LiIrS2 (P-3m1, No. 164)
functional: r²SCAN
formation energy from the elements: -0.91 eV per atom

MgBeAsH (P3m1, No. 156), on the lattice of MgBePH
functional: GGA-PBEsol
electronic density of states near the Fermi level (within about 0.2 eV): 0.069 states/eV per atom

HfRuTiSi2 (I-4m2, No. 119)
functional: r²SCAN
formation energy from the elements: -0.70 eV per atom

Rb2PdF3Cl (Amm2, No. 38), +4.5% shear strain between [001] and [010]
functional: ωB97X
computed E_g: 8.99 eV

CuAlSn2O6 (R3)
functional: HSE06
G_Hill: 83.62 GPa
Hill-averaged Young's modulus: 217.6 GPa
elastic constant C11: 350.4 GPa
elastic constant C12: 160.6 GPa
elastic constant C13: 96.66 GPa
elastic constant C33: 264.9 GPa

ZrPt2S2Se4 (Cm)
functional: rVV10
remark: without LO-TO splitting
maximum zone-center phonon frequency (no LO-TO splitting): 340 1/cm

Mo2CrS2Se4 (P3m1, No. 156), -1% biaxial strain in the (0001) plane
functional: rVV10
remark: not the ground state; doubtful
E_strained − E_unstrained: 2.565 meV atom⁻¹
direction-averaged in-plane stress σ_ip (positive for tension): -2.012 GPa

VW (Pm-3m), 1 + 1 superlattice
functional: r2SCAN+SOC
atomic volume: 14.4 Å³/atom

CsTiO6Br (P312)
functional: QSGW
computed E_g: 4.54 eV

ordered Sn0.5Ge2.5C (Cmm2, No. 35), at 8 GPa
functional: LDA
remark: without LO-TO splitting
maximum zone-center phonon frequency (no LO-TO splitting): 673 1/cm

CdSnS2 (C2/m, No. 12), +2.4% biaxial strain in the (001) plane, other dimensions held
functional: HSE06
computed E_g: 0.42 eV

BaCa4Cd (P4/mmm), -3% biaxial strain in the (001) plane
functional: r2SCAN+D3(BJ)+SOC
remark: doubtful
E_strained − E_unstrained: 5.460 meV atom⁻¹

SrPtAuIn (R3m, No. 160)
functional: HSE06
electronic density of states near the Fermi level (within about 0.2 eV): 0.374 states/eV per atom
average Fermi velocity: 8.596 10⁵ m/s

CsKPdC2 (P3m1, No. 156)
functional: LDA
formation energy from the elements: 0.07 eV per atom

WNi4 (I4/mmm, No. 139)
functional: MACE-MPA-0 (machine-learned potential)
lowest ω_opt(Γ) (< 0 if imaginary): 100.0 1/cm

ordered PbSe0.5S0.5 (C2/m, No. 12)
functional: HSE06
atomic volume: 28.0 Å³/atom

LaAuCu2 (R3m, No. 160)
functional: HSE06
computed E_g: 0.00 eV

HfZr5C3N3 (P3m1, No. 156)
functional: MACE-MPA-0 (machine-learned potential)
G_Hill: 131.2 GPa
Hill-averaged Young's modulus: 329.8 GPa
elastic constant C11: 432.1 GPa
elastic constant C12: 134.5 GPa
elastic constant C13: 110.4 GPa
elastic constant C33: 457.1 GPa

CuIn4AlS8 (P-42m, No. 111), on the lattice of CuIn4AlSe8
functional: r²SCAN
lowest ω_opt(Γ) (< 0 if imaginary): 50.78 1/cm

Cd3ZnS3Se (Pm, No. 6)
functional: GGA-PBEsol
remark: doubtful
static relative permittivity: 9.9

CuMo5 (Cmmm, No. 65)
functional: GGA-PBEsol
electronic density of states near the Fermi level (within about 0.2 eV): 1.092 states/eV per atom

ordered ScTe0.5Se0.5 (R3m, No. 160)
functional: PET-OMat-S (machine-learned potential)
lowest ω_opt(Γ) (< 0 if imaginary): 116.6 1/cm

Ti2AuAgAl2 (P-6m2, No. 187)
functional: r²SCAN
ρ_0λ along c: 5.339 10⁻¹⁶ Ω m²

HfTi2Au (P4/mmm), on the lattice of HfZr2Au
functional: r²SCAN
remark: without LO-TO splitting
maximum zone-center phonon frequency (no LO-TO splitting): 179 1/cm

Ga2AlBP4 (Amm2)
functional: r2SCANh
atomic volume: 18.0 Å³/atom

VFeCoGe (F-43m, No. 216)
functional: RPA@PBEsol
remark: doubtful: it includes the strain energy of another functional's geometry
formation energy from the elements: -0.23 eV per atom

Cd3Mg3S4Se2 (P3m1, No. 156)
functional: MACE-MPA-0 (machine-learned potential)
elastic constant C44: 13.87 GPa
Poisson's ratio (Hill): 0.354
longitudinal acoustic velocity (polycrystalline average): 4.304 km s⁻¹
isotropic aggregate V_S: 2.045 km s⁻¹
θ_D^el: 231.0 K

SeS2 (C2), +1.5% uniaxial strain along [010], other dimensions held
functional: DD-RSH-CAM
computed direct band gap: 3.080 eV

NbAu4 (C2/m, No. 12)
functional: optB88-vdW
electronic density of states near the Fermi level (within about 0.4 eV): 0.770 states/eV per atom

Zn4SSe2Te (I-4, No. 82)
functional: GGA-PBEsol
unit-cell edge length a: 5.677 Å
lattice parameter c: 11.32 Å
volumetric mass density: 5.271 g/cm^3
mean NN distance: 2.404 Å
mean Zn–neighbor distance (4 nearest neighbors): 2.459 Å

Cs2HfBr5I (I4mm, No. 107), +1% uniaxial strain along [110]
functional: PET-OMat-S (machine-learned potential)
E_strained − E_unstrained: 0.105 meV atom⁻¹
stress along the uniaxial loading direction (positive for tension): 0.080 GPa

RbSnInBr4Cl2 (C2, No. 5)
functional: HSE06
computed direct band gap: 3.419 eV